Calculated properties

BEEF-vdW run on K2EuSiSe5 (P21/c) finished: spin contribution to the Eu magnetic moment = 6.87 μ_B
vdW-DF3-opt2 run on cubic EuF₂ finished: spin contribution to the Eu magnetic moment = 6.71 μ_B
r²SCAN+rVV10 run on LiEuPSe₄ (Ama2, #40) finished: spin contribution to the Eu magnetic moment = 6.83 μ_B
HSE06+D3 run on double perovskite Ba₂EuSbO₆ finished: spin contribution to the Eu magnetic moment = 5.85 μ_B
B3LYP run on Eu₃Sb₄S₉ (Pnma, #62) (remark: it relaxed far from the starting structure) finished: spin contribution to the Eu magnetic moment = 6.92 μ_B
vdW-DF-cx run on EuZnGeS₄ (Fddd, #70) finished: spin contribution to the Eu magnetic moment = 6.68 μ_B
vdW-DF2 run on EuVO4 (I41/amd) finished: spin contribution to the Eu magnetic moment = 6.05 μ_B
r²SCAN+D4 run on EuPd₂Si₂ (I4/mmm, #139) finished: spin contribution to the Eu magnetic moment = 6.70 μ_B
BEEF-vdW run on monoclinic EuPO₄ finished: spin contribution to the Eu magnetic moment = 6.21 μ_B
r²SCAN run on EuRu4Sb12 (Im-3) finished: spin contribution to the Eu magnetic moment = 6.87 μ_B
B3LYP run on rock salt EuSe finished: spin contribution to the Eu magnetic moment = 6.92 μ_B; vs experimental value: ordered moment = 6.96 μB (NaCl type, for Eu, extrapolated to 0 K)
LAK run on EuCdGeSe4 (Ama2) finished: spin contribution to the Eu magnetic moment = 6.91 μ_B
LDA run on EuAuSb (P6₃/mmc, #194) finished: spin contribution to the Eu magnetic moment = 6.80 μ_B
vdW-DF3-opt2 run on KEuGeS4 (P21) finished: spin contribution to the Eu magnetic moment = 6.40 μ_B
r²SCAN+D4 run on rock salt EuS (Fm-3m, #225) finished: spin contribution to the Eu magnetic moment = 6.79 μ_B
r²SCAN0 run on EuBiW2O9 (Pnma) finished: spin contribution to the Eu magnetic moment = 5.90 μ_B
GGA-PBE run on rock salt EuO finished: spin contribution to the Eu magnetic moment = 6.58 μ_B; vs experimental value: ordered moment = 6.9 μB (rock salt, for Eu)
optB86b-vdW run on EuZn₂P₂ (P-3m1, #164) finished: spin contribution to the Eu magnetic moment = 6.70 μ_B
r²SCAN0 run on EuMnO₃ (Pnma, #62) finished: spin contribution to the Eu magnetic moment = 5.90 μ_B, spin contribution to the Mn magnetic moment = 3.34 μ_B
HSE run on EuMg₂Sb₂ (P-3m1, #164) finished: spin contribution to the Eu magnetic moment = 6.97 μ_B
GGA-PBEsol run on KEuSiS4 (P21) finished: spin contribution to the Eu magnetic moment = 6.35 μ_B
PBE0 run on EuTiO₃ (Pm-3m, #221) finished: spin contribution to the Eu magnetic moment = 6.82 μ_B
r²SCAN+D4 run on rock salt EuTe finished: spin contribution to the Eu magnetic moment = 6.90 μ_B; vs experimental value: ordered moment = 6.94 μB (NaCl type, for Eu, extrapolated to 0 K)
revPBE run on Eu2ZnGe2OS6 (P-421m) finished: spin contribution to the Eu magnetic moment = 6.78 μ_B